Computed values

With DSH, we obtain for Pb₄Cd₂Se₅Te [P3̄m1] (under biaxial strain of -0.75% in the (0001) plane) a calculated bandgap energy of 0.65 eV.